Calculated properties

With HSE06 with spin–orbit coupling, we obtain for valence-band holes in monoclinic Cu2Ga2STe3 [C2] a S (600 K, doping 1e+18 cm⁻³) of 562 μV/K, a S (600 K, doping 1e+19 cm⁻³) of 367 μV/K, a S (600 K, doping 1e+20 cm⁻³) of 189 μV/K and a S (600 K, doping 1e+21 cm⁻³) of 76 μV/K.

Calculations on valence-band holes in orthorhombic CaPPt [Pmc21] with HSE06 with spin–orbit coupling yield a S (600 K, doping 1e+18 cm⁻³) of -18 μV/K, a S (600 K, doping 1e+19 cm⁻³) of -1 μV/K, a S (600 K, doping 1e+20 cm⁻³) of 85 μV/K and a S (600 K, doping 1e+21 cm⁻³) of 38 μV/K.